DFT results

Compound & Space group & Case & measured & Method & Remark & Result \\
\hline
ordered Hf$_{0.75}$Zr$_{0.25}$O$_2$ & #38 & +0.8% [100] uniaxial strain & - & r2SCAN+rVV10 & doubtful & m$_h$* (harmonic average over directions) 1.196 mₑ \\
WMoN2 & P-3m1 & +2% biaxial strain in the (11-20) plane & - & PBE & - & DOS near E$_F$ (about ±0.4 eV) 0.499 states/eV per atom; E$_{strain}$ 17.66 meV per atom; average in-plane stress (tensile positive) 13.75 GPa \\
ScNbSi2 & Amm2 & - & - & PBE+D2 & doubtful: it includes the strain energy of another functional's geometry & ΔH$_f$ -0.3 eV per atom \\
IrRuPd$_2$Ge$_2$ & #187 & - & - & SevenNet-l3i5 (machine-learned potential) & - & ΔH$_f$ -0.2 eV per atom \\
NiPtMn & #156 & - & - & PET-OMat-S (machine-learned potential) & not the ground state & VRH shear modulus G 54.46 GPa; E$_{VRH}$ 144.0 GPa; C11 224.4 GPa; C12 77.45 GPa; C13 87.03 GPa; C33 267.9 GPa \\
RbInH4 & I-4m2 & - & - & PBEsol & - & C33 15.69 GPa; C44 0.71 GPa \\
Zr3Fe4Sb2 & P-62m & +4.5% uniaxial strain along [11-20] & - & PBEsol & - & atomic volume 17 Å³ per atom \\
Ba2SnTiO6 & Pmm2 & at 3 GPa & - & HSE03 & - & calculated bandgap 3.3 eV \\
ordered MoTaSe$_{1.5}$Te$_{2.5}$ & - & two-dimensional crystal, same cell size and shape as Mo$_2$V$_2$Se$_3$Te$_5$ & - & PBE & - & DOS near E$_F$ (about ±0.2 eV) 0.437 states/eV per atom \\
B2 caesium chloride & - & - & band gap = 8.3 eV & HSE06@PBE & - & calculated direct band gap 6.652 eV \\
ordered Si$_{0.5}$Ge$_{0.5}$O$_2$ & #65 & uniaxial [001] strain of +3%, laterally clamped & - & rigid-ion Morse (force field) & - & E$_{strain}$ 13.14 meV per atom; σ (uniaxial, tension positive) 15.13 GPa \\
trimanganese tellurate & #146 & - & - & PBE & - & largest atomic spin magnetic moment 4.758 μ_B \\
AlGa$_2$AsSb$_2$ & #44 & - & - & MS2 & - & calculated direct band gap 0.541 eV \\
VZr$_{11}$O$_{24}$ & #25 & - & - & r²SCAN & - & net magnetic moment μ 0.0 μB per atom \\
NbTi2MoS8 & P-6m2 & - & - & GFN1-xTB (tight binding) & without LO-TO splitting & maximum zone-center phonon frequency (no LO-TO splitting) 399 cm-1 \\
NbNiS$_4$ & #187 & +2.4% equibiaxial strain in (0001) & - & r2SCAN+rVV10 & - & DOS near E$_F$ (about ±0.2 eV) 0.526 states/eV per atom; E$_{strain}$ 14.23 meV per atom; average in-plane stress (tensile positive) 5.109 GPa \\
FePt2Ni & P4/mmm & - & - & PBE & - & net magnetic moment μ 1.2 μB per atom \\
Au$_3$RbSe$_2$ & #164 & - & - & GW (G₀W₀@LDA) & - & calculated bandgap 2.5 eV \\
ordered Sn$_{0.5}$Ge$_{0.5}$Te & #123 & - & - & LDA & - & ΔH$_f$ -0.2 eV per atom \\
rutile TiO2 & P42/mnm & - & - & PBE & - & energy per atom referenced to the C2/m structure 37.92 meV per atom \\
TiNb2MoN4 & P-3m1 & -1% biaxial strain in the (0001) plane & - & PBEsol & - & strain perpendicular to the (0001) plane 0.469 % \\
ZnSnS$_2$ & #123 & - & - & PBEsol & doubtful & DOS near E$_F$ (about ±0.2 eV) 0.269 states/eV per atom \\
ordered Sc$_{0.6}$In$_{0.4}$N & #139 & - & - & PBE & - & average electron effective mass 0.27 mₑ \\
wurtzite AlP & P63mc & - & - & RPBE+D3 & - & wavenumber of the lowest-lying optical phonon at the Brillouin zone centre (negative if imaginary) 102.0 cm-1 \\